Sr2Hf3Zn7 (R-3m)
functional: r2SCAN+rVV10
energy of formation: -0.25 eV/atom